Ge (space group Fd-3m), interstitial Li at the 30° Shockley partial, Burgers vector 1/6⟨112⟩, line along ⟨110⟩, glide plane (111), core structure: glide set, with its core atoms paired along the line, one defect per 16.1 Å of line / r2SCAN meta-GGA / distance from Li to its nearest atom (at the core, charge +1) 2.79 Å / Löwdin charge of Li (at the core, charge +1) 0.77 e / distance of its best site from the core's centre (charge +1) 1.3 Å / excess Voronoi volume of its best site in the clean core (charge +1) 2.0 %
excess Li atom in non-crystalline Zr2Al2O7, charge state +1, averaged over the lowest-energy site in each cell / r2SCAN meta-GGA (remark: this method missed its lab check; a learned potential made the glass) / distance from Li to its nearest atom 1.89 Å
an extra Li atom in amorphous Al2O3, charge +1, mean over cells' lowest sites / r2SCAN meta-GGA (remark: this method missed its lab check; a learned potential made the glass) / distance from Li to its nearest atom 1.86 Å
single Li impurity in organosilicate low-k glass (SiCOH) with one methyl group for each three Si, charge state +1, averaged over the lowest-energy site in each cell / r2SCAN meta-GGA (remark: this method missed its lab check; the glass is a bond-switching model) / distance from Li to its nearest atom 1.96 Å
Li interstitial defect in hydrogenated a-C with 36 at.% H, charge state 0, averaged over the lowest-energy site in each cell / r2SCAN meta-GGA (remark: this method missed its lab check; the glass is a bond-switching model; charge or spin leaves the guest in some cells) / distance from Li to its nearest atom 2.06 Å
Li interstitial defect in hydrogenated amorphous silicon nitride with excess Si (SiN:H, 13 at.% H), charge state +1, averaged over the lowest-energy site in each cell / r2SCAN meta-GGA (remark: this method missed its lab check; the glass is a bond-switching model) / distance from Li to its nearest atom 2.02 Å